Calculated properties

formula & space group & system & method & remark & result \\
\hline
alpha-aluminum(III) oxide & - & Va_O-Va_O complex, in its lowest form at each charge & HSE06 hybrid DFT & not checked against measurements & formation energy relative to the unstrained crystal at -1.5% hydrostatic volume strain, charge +2, Fermi energy at the valence band edge 71 meV; formation energy relative to the unstrained crystal at +1.5% hydrostatic volume strain, charge +2, Fermi energy at the valence band edge -82 meV; formation enthalpy change of the defect in charge state +2 with -2% equibiaxial strain in the (001) plane, Fermi energy at the valence-band edge 196 meV; formation enthalpy change of the defect in charge state +2 with +2% equibiaxial strain in the (001) plane, Fermi energy at the valence-band edge 106 meV; change in defect formation energy at -1% strain under uniaxial stress along [100] for charge state +2, most favorable orientation, Fermi level at the VBM 17 meV; change in defect formation energy at +1% strain under uniaxial stress along [100] for charge state +2, most favorable orientation, Fermi level at the VBM -4 meV \\
monoclinic zirconium(IV) oxide & - & Hᵢ defect, in its lowest form at each charge & HSE06 hybrid DFT & not checked against measurements & formation energy relative to the unstrained crystal at -1.5% hydrostatic volume strain, charge -1, Fermi energy at the valence band edge 67 meV; formation energy relative to the unstrained crystal at +1.5% hydrostatic volume strain, charge -1, Fermi energy at the valence band edge -44 meV; formation enthalpy change of the defect in charge state -1 with +2% equibiaxial strain in the (001) plane, Fermi energy at the valence-band edge -176 meV; formation energy relative to the unstrained crystal at -1% strain under [100] uniaxial stress, charge -1, Fermi energy at the valence band edge 80 meV; formation energy relative to the unstrained crystal at +1% strain under [100] uniaxial stress, charge -1, Fermi energy at the valence band edge -75 meV \\
α-quartz silicon(IV) oxide & No. 154 & Mg_Si-Va_O complex, in its lowest form at each charge & HSE06 hybrid DFT & the supercell may bias an open shell's anisotropy; not checked against measurements & formation energy relative to the unstrained crystal at -1.5% hydrostatic volume strain, charge -1, Fermi energy at the valence band edge 56 meV; formation energy relative to the unstrained crystal at +1.5% hydrostatic volume strain, charge -1, Fermi energy at the valence band edge -60 meV; formation enthalpy change of the defect in charge state -1 with -2% equibiaxial strain in the (001) plane, Fermi energy at the valence-band edge 169 meV; formation enthalpy change of the defect in charge state -1 with +2% equibiaxial strain in the (001) plane, Fermi energy at the valence-band edge -213 meV; change in defect formation energy at -1% strain under uniaxial stress along [100] for charge state -1, most favorable orientation, Fermi level at the VBM 5 meV; change in defect formation energy at +1% strain under uniaxial stress along [100] for charge state -1, most favorable orientation, Fermi level at the VBM -84 meV \\
cubic diindium trioxide & - & Re_In defect, in its lowest form at each charge & HSE06 hybrid DFT & the supercell may bias an open shell's anisotropy; not checked against measurements & formation energy relative to the unstrained crystal at -1.5% hydrostatic volume strain, charge +1, Fermi energy at the valence band edge -66 meV; formation energy relative to the unstrained crystal at +1.5% hydrostatic volume strain, charge +1, Fermi energy at the valence band edge 65 meV; formation energy shift for q = +1 at EF = EV under -2% in-plane biaxial strain on (001), energetically preferred orientation -54 meV; formation energy shift for q = +1 at EF = EV under +2% in-plane biaxial strain on (001), energetically preferred orientation 120 meV; change in defect formation energy at -1% strain under uniaxial stress along [110] for charge state +1, most favorable orientation, Fermi level at the VBM -10 meV; change in defect formation energy at +1% strain under uniaxial stress along [110] for charge state +1, most favorable orientation, Fermi level at the VBM 16 meV \\
cubic scandium sesquioxide & - & Hᵢ defect, in its lowest form at each charge & HSE06 hybrid DFT & not checked against measurements & formation energy relative to the unstrained crystal at -1.5% hydrostatic volume strain, charge -1, Fermi energy at the valence band edge 63 meV; formation energy relative to the unstrained crystal at +1.5% hydrostatic volume strain, charge -1, Fermi energy at the valence band edge -63 meV; formation energy shift for q = -1 at EF = EV under -2% in-plane biaxial strain on (001), energetically preferred orientation 47 meV; formation energy shift for q = -1 at EF = EV under +2% in-plane biaxial strain on (001), energetically preferred orientation -167 meV; change in defect formation energy at -1% strain under uniaxial stress along [110] for charge state -1, most favorable orientation, Fermi level at the VBM -7 meV; change in defect formation energy at +1% strain under uniaxial stress along [110] for charge state -1, most favorable orientation, Fermi level at the VBM -45 meV \\
2H-aluminium nitride & - & Nᵢ defect, in its lowest form at each charge & HSE06 hybrid DFT & not checked against measurements & ΔE^f (q = 0, hydrostatic, ΔV/V0 = -1.5%) 220 meV; ΔE^f (q = 0, hydrostatic, ΔV/V0 = +1.5%) -214 meV; change in defect formation energy at -2% biaxial strain in the (001) plane for charge state 0 312 meV; change in defect formation energy at +2% biaxial strain in the (001) plane for charge state 0 -535 meV; formation enthalpy change of the defect in charge state 0 with uniaxial loading along [100] to -1% strain, preferred orientation 34 meV; formation enthalpy change of the defect in charge state 0 with uniaxial loading along [100] to +1% strain, preferred orientation -123 meV \\
B2 ruthenium monoaluminide & No. 221 & Cu_Ru defect & DFT (PBEsol) & not checked against measurements & ΔE^f (hydrostatic, ΔV/V0 = -1.5%) -17 meV; ΔE^f (hydrostatic, ΔV/V0 = +1.5%) 12 meV; formation energy relative to the unstrained crystal at -2% biaxial strain in the (001) plane -41 meV; formation energy relative to the unstrained crystal at +2% biaxial strain in the (001) plane 6 meV; strain-induced shift in formation energy, uniaxial stress along [100], ε = -1% -5 meV; strain-induced shift in formation energy, uniaxial stress along [100], ε = +1% 2 meV \\
wurtzite GaN & P63mc & vacancy of Ga next to interstitial H, in its lowest form at each charge & HSE06 hybrid DFT & not checked against measurements & formation energy relative to the unstrained crystal at -1.5% hydrostatic volume strain, charge -2, Fermi energy at the valence band edge 39 meV; formation energy relative to the unstrained crystal at +1.5% hydrostatic volume strain, charge -2, Fermi energy at the valence band edge -56 meV; formation enthalpy change of the defect in charge state -2 with -2% equibiaxial strain in the (001) plane, Fermi energy at the valence-band edge -105 meV; formation enthalpy change of the defect in charge state -2 with +2% equibiaxial strain in the (001) plane, Fermi energy at the valence-band edge -327 meV; change in defect formation energy at -1% strain under uniaxial stress along [100] for charge state -2, most favorable orientation, Fermi level at the VBM -91 meV; change in defect formation energy at +1% strain under uniaxial stress along [100] for charge state -2, most favorable orientation, Fermi level at the VBM -86 meV \\